Calculated properties

Crystal & Symmetry & System & Functional & Remark & Result \\
\hline
B2Ni2Y & C2/c, No. 15 & (11-1) face & DFT (r2SCAN) & on (11−1), next to Ni and Y & adsorption energy ΔE_ads of H2 dissociated into neighboring fragments, calculated with r2SCAN -0.99 eV \\
SiTe & C2/m & - & r²SCAN+rVV10 & - & net magnetic moment μ 0.00 μB per atom \\
ZnTaO3 & P-1 & (121) surface, another cut & DFT (r2SCAN) & - & surface formation energy 0.56 J m-2 \\
Sr2Pd4Zn5 & Fmmm & - & DFT (r2SCAN) & - & volume per atom 19.5 Å³ per atom \\
GeHf3O12Sr4 & P-1, No. 2 & (1-10) face & DFT (r2SCAN) & - & surface formation energy 1.29 J m-2 \\
CuNb2Si2 & Immm, No. 71 & (121) face & DFT (r2SCAN) & - & surface formation energy 1.76 J m-2 \\
AgSb3Sn2 & Cc, No. 9 & (110) face & DFT (r2SCAN) & - & surface formation energy 0.45 J m-2 \\
GeO8Sn3 & Immm, No. 71 & P-on-Sn substitution & a hydrogen-like model (on r²SCAN's band mass) & a hydrogen-like estimate & HSE06 ionization energy of the deepest defect level, measured from the nearer band edge 0.02 eV; ionisation energy of the P donor (E_CBM − E_D) from HSE06 0.02 eV \\
O4Sn2Ti & P4_2/mbc, No. 135 & - & r²SCAN+rVV10 & - & electron DOS mass 1.93 m_0; hole density-of-states effective mass 2.75 m_0; minimum CB to CB+1 separation ΔE_min around the CBM 0.03 eV; m*_e along the lightest axis 1.08 m_0; electron effective mass in the heaviest direction 3.70 m_0; energy of the lowest opposite-spin conduction state above the conduction band minimum 0.00 eV \\
kawazulite (Bi2SeTe2) & - & Ni interstitial & the study of a defect (r²SCAN+rVV10, against HSE06's band edges) & - & ΔE_f of the defect at midgap under optimal growth conditions for its formation 0.93 eV; energy to form the interstitial from its elemental reservoir at a mid-gap Fermi level 0.90 eV \\
AgGe16O48Sn7 & C2, No. 5 & - & DFT (r2SCAN) & - & volume per atom 13.2 Å³ per atom \\
AsSe2Te & P1, No. 1 & - & hybrid DFT (HSE06) & - & calculated energy gap 0.93 eV \\